We ran PET-OMat-S (machine-learned potential) on Y2Pd2CdHgGe4 [C222] and found that its mean atomic volume is 20.1 A^3/atom.
When WSi [P4/nmm] is calculated with GW (G0W0@PBEsol), the calculated band-gap energy is 0.00 eV.
We ran PBEsol on BaSrMg4 [Imm2] and found that its E_form is -0.04 eV per atom.
We ran PBEsol on Ga2ZnPdY [I-4m2] and found that its E_form is -0.65 eV per atom.
We ran r2SCAN on Au2Hf [I4/mmm] (on the lattice of TiAu2) (remark: without LO-TO splitting) and found that its highest-frequency Γ mode without LO–TO splitting is 173 cm^-1.
When ZnCd2Se2Te [I-4m2] is calculated with HSE06, the electron effective mass m* is 0.11 m₀.
When ordered CsMg0.5Zn0.5AgSe2 [C222] is calculated with r2SCAN, the mean interatomic distance between zinc and its 4 nearest neighbouring atoms is 2.508 angstrom.
We ran LAK on CdSiPAs [I2_12_12_1] (on the lattice of MgSiPAs) and found that its calculated smallest direct gap is 1.624 eV.
We ran SG4 on Zn2ScIn3O8 [R-3m] and found that its mean atomic volume is 12.5 A^3/atom.
When HgZn2BeTe4 [P-42m] is calculated with HSE06, the mean atomic volume is 28.6 A^3/atom.
We ran r2SCAN on Pb3SnSTe3 [R3m] and found that its hole eff. mass (directional harmonic avg.) is 0.126 m₀.
We ran MACE-MPA-0 (machine-learned potential) on In3NbO4 [Imm2] (remark: without LO-TO splitting) and found that its highest-frequency Γ mode without LO–TO splitting is 749 cm^-1.